DFT results

When La4PdPt3Si4 (space group C2, no. 5) is calculated with PBEsol, the volume is 21.6 Å³ per atom.

When Cd3STe4Zn2 (space group Cm, no. 8) (at a pressure of 1 GPa) is calculated with Stillinger-Weber (force field), the volume is 29.1 Å³ per atom.

When Ga3In2P4Sb (space group Cm, no. 8) is calculated with r2SCAN, the volume is 23.9 Å³ per atom.

We ran PET-OMAD-S (machine-learned potential) on Ca2ZnNSb (space group P21/m) and found that its volume is 21.2 Å³ per atom.

We ran r2SCAN on NaAgGaAlO4 (space group I-4) (I-4 order with 100% unlike pairs) and found that its volume is 12.9 Å³ per atom.

We ran rVV10 on CFI3 (space group Pnma, no. 62) (at a pressure of 1.5 GPa) and found that its volume is 28.3 Å³ per atom.

When magnesium hexafluorozirconate (MgZrF6) (space group P4/mmm, no. 123) is calculated with LDA, the volume is 16.1 Å³ per atom.

We ran PBEsol on AuCdKS2 (space group P2/c, no. 13) (+0.5% [100] uniaxial strain) and found that its volume is 25.4 Å³ per atom.

We ran rVV10 on C4Cl3CoO4Ge (space group R3) (at 0.5 GPa) and found that its volume is 18.3 Å³ per atom.

When ordered Mg0.5Cd0.5Cl (space group C2/m, no. 12) is calculated with optB86b-vdW, the volume is 25.9 Å³ per atom.

We ran r2SCAN on AsC2MgTa4 (space group P-6m2, no. 187) and found that its volume is 15.0 Å³ per atom.

We ran PBEsol on ordered Mg1.5Zn0.5Au (space group Cmmm, no. 65) and found that its volume is 17.2 Å³ per atom.